Calculated properties

Within r2SCAN on HSE06 geometries, a vacancy on the O sublattice in rutile TiO2 (P42/mnm) (charge +1, spin 1/2, about Cs symmetry, nucleus: Ti with 6 O at 1.91 to 1.99 Å, 3.51 Å from the atom with the most spin) (remark: hardly checked against measurements for such a metal; the defect's images may have set the spin's place; its structure isn't quite that of the measured centre; the orbital term is left out, and may be large; in a test radical the isotropic part was over 25% off the all-electron value) is found to have an axial component of the ⁴⁷Ti hyperfine tensor, (A∥ − a_iso)/2 of -0.50 MHz.
A Ti interstitial in β-Si3N4 (charge +1, spin 3/2, about S6 symmetry, nucleus: Ti with 6 N at 2.43 Å, part of the defect and with the most spin) was studied in r2SCAN on HSE06 geometries (remark: transition-metal guests' couplings missed their lab check; the orbital term is left out, and may be large; in a test radical the isotropic part was over 25% off the all-electron value), where its axial component of the ⁴⁷Ti hyperfine tensor, (A∥ − a_iso)/2 equals -0.94 MHz.